compound; space group; system; functional; remark; formation energy [eV]
InGa4Te7; Pmn21, no. 31; neutral tellurium vacancy (V(Te)) (site 3 of 4), 24-atom supercell, elemental reference states; MS1; doubtful: it includes the strain energy of another functional's geometry; 1.17
TiTa2VSi8; C2, no. 5; neutral tantalum vacancy (Vac(Ta)), 36-atom supercell, elemental reference states; PBEsol; -; 1.12
CaSn3Se4; Cmmm, no. 65; neutral tin vacancy (V(Sn)) (site 2 of 2), 32-atom supercell, elemental reference states; r2SCAN; -; 0.78
TiNb2Mo4Al; R-3m, no. 166; neutral aluminum-on-niobium antisite defect (Al(Nb)), 32-atom supercell, elemental reference states; MS1; doubtful: it includes the strain energy of another functional's geometry; 0.06
Ba2MgBiO6; Fm-3m, no. 225; neutral hydrogen interstitial defect (H(i)), 30-atom supercell, elemental reference states; PBEsol; -; -1.95
ZrMoCN; P3, no. 143; neutral molybdenum vacancy (V(Mo)) (6-fold site), 36-atom supercell, elemental reference states; SevenNet-l3i5 (machine-learned potential); -; 1.00
In2B2As3Sb; Cm; neutral In-on-Sb antisite, 48-atom cell, from the pure elements; r2SCAN+SOC; doubtful: it includes the strain energy of another functional's geometry; -0.53
Ti2WSi2; P4/mbm, no. 127; neutral silicon vacancy (V(Si)), 30-atom supercell, elemental reference states; r2SCAN+SOC; doubtful: it includes the strain energy of another functional's geometry; 3.17
BaAu3Si; I4mm, no. 107; neutral carbon interstitial defect (C(i)), 25-atom supercell, elemental reference states; vdW-DF-C09; doubtful: it includes the strain energy of another functional's geometry; 4.11
Sr2PtPd3; R-3m, no. 166; neutral palladium vacancy (V(Pd)), 24-atom supercell, elemental reference states; r2SCAN+D3(BJ)-ATM; -; 1.85
W2Mo3S9Se; -; neutral sulfur vacancy (V(S)) (site 8 of 9) in a sheet, 30-atom supercell, elemental reference states; optPBE-vdW; doubtful: it includes the strain energy of another functional's geometry; 2.70
Cu14ZnIn; P4/mmm; neutral Cu vacancy (site 1 of 5), 32-atom cell, from the pure elements; LDA; doubtful: it includes the strain energy of another functional's geometry; 1.73
Zr2Ru3In; P4/mmm; neutral In-on-Ru antisite (next to 4 In, 6 Ru and 4 Zr), 24-atom cell, from the pure elements; SCAN+rVV10; doubtful: it includes the strain energy of another functional's geometry; 1.25
Hg3Zn3S2Se4; P3m1, no. 156; neutral mercury-on-zinc antisite defect (Hg(Zn)) (site 3 of 3), 48-atom supercell, elemental reference states; PET-OMAD-S (machine-learned potential); -; 1.04
V4W5; I4/mmm, no. 139; neutral tungsten-on-vanadium antisite defect (W(V)), W-rich limit, 27-atom supercell; PET-OMat-S (machine-learned potential); -; -0.19
ordered InP0.25As0.75; Pmn21, no. 31; neutral arsenic vacancy (V(As)) (site 2 of 3), 32-atom supercell, elemental reference states; r2SCAN+D3(BJ); doubtful: it includes the strain energy of another functional's geometry; 2.76
ZrTiW2Si8; C222, no. 21; neutral tungsten vacancy (V(W)), 24-atom supercell, elemental reference states; AM05; doubtful: it includes the strain energy of another functional's geometry; 2.93
PtVMoSe6; -; neutral selenium vacancy (Vac(Se)) (next to 2 Mo and 1 Pt) in a sheet, 27-atom supercell, elemental reference states; MS-PBEl; doubtful: it includes the strain energy of another functional's geometry; 1.37
SrAgBiSe3; P21/m, no. 11; neutral bismuth vacancy (V(Bi)), 24-atom supercell, elemental reference states; HSE06; doubtful: it includes the strain energy of another functional's geometry; 3.92
double perovskite Ba2UZnO6; -; neutral oxygen vacancy (V(O)), 40-atom supercell, elemental reference states; MACE-MPA-0+D3(BJ) (machine-learned potential); -; 4.12
CaMg6Cu6; P6/mmm, no. 191; neutral magnesium vacancy (V(Mg)) (14-fold site), 39-atom supercell, elemental reference states; r2SCAN; doubtful; 0.29
WMnPd14; P4/mmm, no. 123; neutral palladium vacancy (V(Pd)) (site 2 of 5), 32-atom supercell, elemental reference states; r2SCAN; -; 1.47
Cs₂H₆NaSc; Fm3̄m, #225; neutral sodium on the scandium site, 40-atom supercell, referenced to the pure elements; r2SCAN; -; 6.13
MgTaIr2; P4/mmm, no. 123; neutral tantalum vacancy (V(Ta)), 32-atom supercell, elemental reference states; r2SCAN; -; 2.02